{"formula": "NaGaCl2", "sg": "Cmcm", "xc": "r2SCAN+rVV10", "density [g/cm^3]": 2.97, "energy relative to competing phases [meV atom⁻¹]": 121, "cohesive energy of the solid [eV per atom]": 3.14}
{"formula": "MgOs", "sg": "P4/nmm, No. 129", "xc": "DFT (PBE)", "density [g/cm^3]": 10.45, "energy relative to competing phases [meV atom⁻¹]": 123, "cohesive energy of the solid [eV per atom]": 4.90, "density of states at the Fermi energy [per eV per atom]": 0.55}
{"formula": "OsPS", "sg": "P2_1/c, No. 14", "xc": "r2SCAN meta-GGA", "density [g/cm^3]": 9.23, "energy relative to competing phases [meV atom⁻¹]": 74, "cohesive energy of the solid [eV per atom]": 5.39, "expt.": "density 9.24 g/cm³ (arsenopyrite type, 298 K, X-ray density)"}
{"formula": "CaRhGe", "sg": "P4/nmm", "xc": "r2SCAN meta-GGA", "density [g/cm^3]": 5.91, "energy relative to competing phases [meV atom⁻¹]": 13, "cohesive energy of the solid [eV per atom]": 4.62, "density of states at the Fermi energy [per eV per atom]": 0.48}
{"formula": "HfNaO4Sc", "sg": "Pmc2_1, No. 26", "xc": "r2SCAN meta-GGA", "density [g/cm^3]": 6.11, "energy relative to competing phases [meV atom⁻¹]": 10, "cohesive energy of the solid [eV per atom]": 6.66}
{"formula": "CrBrCl", "sg": "Cm", "xc": "r2SCAN+rVV10", "density [g/cm^3]": 3.79, "energy relative to competing phases [meV atom⁻¹]": 7, "cohesive energy of the solid [eV per atom]": 3.39}
{"formula": "Pd6SbSr2", "sg": "C2/m, No. 12", "xc": "r2SCAN meta-GGA", "density [g/cm^3]": 8.57, "energy relative to competing phases [meV atom⁻¹]": 32, "cohesive energy of the solid [eV per atom]": 4.02, "density of states at the Fermi energy [per eV per atom]": 0.51}
{"formula": "BiCd2InO6", "sg": "R3, No. 146", "xc": "r2SCAN meta-GGA", "density [g/cm^3]": 7.85, "energy relative to competing phases [meV atom⁻¹]": -11, "cohesive energy of the solid [eV per atom]": 3.69}
{"formula": "DyMg3", "sg": "Fm-3m, No. 225", "xc": "r2SCAN meta-GGA", "density [g/cm^3]": 4.05, "energy relative to competing phases [meV atom⁻¹]": -17, "density of states at the Fermi energy [per eV per atom]": 0.46}
{"formula": "Ba2Pd6Sb", "sg": "C2/m, No. 12", "xc": "r2SCAN meta-GGA", "density [g/cm^3]": 8.94, "energy relative to competing phases [meV atom⁻¹]": 75, "cohesive energy of the solid [eV per atom]": 4.03, "density of states at the Fermi energy [per eV per atom]": 0.60}
{"formula": "tin dichloride difluoride (SnCl2F2)", "sg": "I4/mmm, No. 139", "xc": "r2SCAN+rVV10", "density [g/cm^3]": 3.20, "cohesive energy of the solid [eV per atom]": 3.53}
{"formula": "Cu2GdNaP2", "sg": "P-3m1, No. 164", "xc": "r2SCAN meta-GGA", "density [g/cm^3]": 5.64, "energy relative to competing phases [meV atom⁻¹]": -22, "cohesive energy of the solid [eV per atom]": 4.11, "density of states at the Fermi energy [per eV per atom]": 0.11}
{"formula": "KBrO3", "sg": "P213", "xc": "r2SCAN meta-GGA", "density [g/cm^3]": 2.92, "cohesive energy of the solid [eV per atom]": 2.79, "expt.": "KBrO3 (R3m): density 3.3 g/cm³"}
{"formula": "Ge2N4Ti3", "sg": "P6_3/mmc, No. 194", "xc": "r2SCAN meta-GGA", "density [g/cm^3]": 5.65, "cohesive energy of the solid [eV per atom]": 5.55, "density of states at the Fermi energy [per eV per atom]": 0.39}
{"formula": "Ru4Ta5Y", "sg": "P4/mmm, No. 123", "xc": "r2SCAN meta-GGA", "density [g/cm^3]": 13.57, "energy relative to competing phases [meV atom⁻¹]": 6, "cohesive energy of the solid [eV per atom]": 7.30, "density of states at the Fermi energy [per eV per atom]": 0.37}
{"formula": "KS4SiY", "sg": "P2_1, No. 4", "xc": "r2SCAN meta-GGA", "density [g/cm^3]": 2.72, "energy relative to competing phases [meV atom⁻¹]": -56, "cohesive energy of the solid [eV per atom]": 4.71}